Computed values

amorphous InGaZnO4 with a low mass density of 5.53 g cm⁻³, O atom (neighbours Ga at 1.83 Å (which has 4 O), Ga at 1.90 Å (5 O), Zn at 1.97 Å (4 O)), pristine, quenched model 4, 1 eV broadening, energies calibrated against the measured ZnO peak / LAK with a full core hole on r²SCAN geometries (remark: not checked against measurements; a learned potential made the glass) / peak cross-section of the O K-edge absorption (the only peak) 1.35 Mb